Simulation summary

Calculations on CsAgCl₂ (Cmcm, no. 63) with r²SCAN+rVV10 and r²SCAN yield an electron Frohlich coupling of 3.02, an electron polaron binding of 61 meV, an electron polaron mass of 0.76 m_e, a hole Frohlich coupling of 7.22 and a mean longitudinal polar phonon of 19 meV.

Calculations on MgCdS2 (P-4m2) with r2SCAN meta-GGA yield an electron Frohlich coupling of 0.784, an electron polaron binding of 33 meV, an electron polaron mass of 0.27 m_e, a hole Frohlich coupling of 1.61, a hole polaron binding of 68 meV and a hole polaron mass of 1.4 m_e.

With r2SCAN meta-GGA, we obtain for olivine LiInGeO₄ an electron Frohlich coupling of 1.64, an electron polaron binding of 110 meV, an electron polaron mass of 0.47 m_e, a hole Frohlich coupling of 4.67, a hole polaron binding of 331 meV and a mean longitudinal polar phonon of 66 meV.

Calculations on barium hexaselenodiphosphate(IV) (Ba₂P₂Se₆) (P2₁/c, no. 14) with r²SCAN+rVV10 and r²SCAN yield an electron Frohlich coupling of 1.95, an electron polaron binding of 33 meV, an electron polaron mass of 1.3 m_e and a mean longitudinal polar phonon of 17 meV.

With r²SCAN+rVV10 and r²SCAN, we obtain for In(IO₃)₂(OH)·H₂O (P-1, no. 2) an electron Frohlich coupling of 3.75, an electron polaron binding of 178 meV, an electron polaron mass of 3.2 m_e and a mean longitudinal polar phonon of 45 meV.

With r²SCAN+rVV10 and r²SCAN, we obtain for alpha-hydrogen iodate an electron Frohlich coupling of 3.10, an electron polaron binding of 188 meV, an electron polaron mass of 3.7 m_e, a hole Frohlich coupling of 3.37, a hole polaron binding of 205 meV and a hole polaron mass of 5.0 m_e.

Calculations on CuPt-ordered Ga₀.₅Al₀.₅As with r2SCAN meta-GGA yield an electron Frohlich coupling of 0.098, an electron polaron binding of 4.0 meV, an electron polaron mass of 0.094 m_e, a hole Frohlich coupling of 0.224, a hole polaron binding of 9.1 meV and a hole polaron mass of 0.45 m_e.

Calculations on Sr₂(NO₃)(OH)₃ (P-62m, no. 189) with r2SCAN meta-GGA yield an electron Frohlich coupling of 7.28 and a mean longitudinal polar phonon of 45 meV.

Calculations on Ba₂MgAsP (Cmc2₁, no. 36) with r²SCAN+rVV10 and r²SCAN yield an electron Frohlich coupling of 1.02, an electron polaron binding of 28 meV, an electron polaron mass of 0.54 m_e, a hole Frohlich coupling of 1.16, a hole polaron binding of 32 meV and a hole polaron mass of 0.69 m_e.

Calculations on calcium hafnium sulfide (CaHfS₃) (Pnma, no. 62) with r2SCAN meta-GGA yield an electron Frohlich coupling of 1.42, an electron polaron binding of 53 meV, an electron polaron mass of 0.62 m_e, a hole Frohlich coupling of 1.42, a hole polaron binding of 54 meV and a hole polaron mass of 0.58 m_e.

Calculations on BaHg₂O₂Cl₂ (P4/mbm, no. 127) with r2SCAN meta-GGA yield an electron Frohlich coupling of 2.42, an electron polaron binding of 66 meV, an electron polaron mass of 0.64 m_e, a hole Frohlich coupling of 4.11, a hole polaron binding of 114 meV and a hole polaron mass of 3.2 m_e.

With r²SCAN+rVV10 and r²SCAN, we obtain for KPrSiS₄ (P2₁, no. 4) an electron Frohlich coupling of 3.04, an electron polaron binding of 87 meV, an electron polaron mass of 2.3 m_e and a mean longitudinal polar phonon of 28 meV.